Simulation summary

We ran PET-MAD-S 1.6 (machine-learned potential) on PbSiGe16C2 in Pm, No. 6 and found that its B_0 is 69 GPa.